When the etch step (*O)3SiF + HF(g) → (*O)2SiF2 + *OH (HF breaking the Si-O back bond, with a neighbouring group of the surface as the proton's relay) on amorphous SiO2 with 4.1 OH per nm² (at a site where one Si atom starts bonded to F at 1.59, O at 1.60, O at 1.63, O at 1.63 Å, 1.45 nm² cell) is calculated with RPBE//r2SCAN+rVV10 (remark: not checked against measurements; one patch of a glass that a learned potential made; one site of one small amorphous model; the reference surface relaxed to a lower form; the surface is metastable, as it has a lower form), the adsorption energy of the unreacted molecule (negative = exothermic) is -0.29 eV, the ΔE_rxn (separated reactants → product) is -1.21 eV and the product energy relative to the isolated reactants, at the most favourable site found is -1.30 eV.

When an O atom (neighbours Ga at 1.84 Å (which has 4 O), Ga at 1.92 Å (4 O), Zn at 1.97 Å (4 O), Zn at 2.42 Å (5 O)) in amorphous Ga-Zn oxide (Ga:Zn = 1:2) (defect-free, quenched sample 1) is calculated with LAK ΔSCF on r2SCAN geometries (remark: not checked against measurements; a learned potential made the glass), the O 1s core-level shift (CLS) from the mean O binding energy in the pristine film is 0.35 eV.

We ran r²SCAN on a Ga atom (neighbours O at 1.84, 1.86, 1.88 and 1.88 Å; nearest metal In at 2.93 Å; 2.84 Å from the defect) at interstitial H (charge +1; as a hydroxyl; nearest metals Ga at 2.5 Å, Zn at 2.5 Å, Zn at 2.7 Å, Ga at 2.7 Å and Ga at 2.8 Å) in amorphous form of InGaZnO4 (remark: not checked against measurements; a learned potential made the glass; includes a lasting rearrangement of the glass; without the cell's charged background, about 0.2 eV higher per unit of positive charge; with the core hole its sign may differ) and found that its ΔEB(Ga 1s, initial state) with respect to the pristine-film Ga average is 0.63 eV and its Ga 1s BE shift (initial state only, same atom, defective minus pristine) is 0.47 eV.

When a single Ru adatom on Rh(111) under 1.5% of biaxial compression is calculated with PBEsol (remark: not checked against measurements), the ΔE_hop, easy direction is 0.181 eV.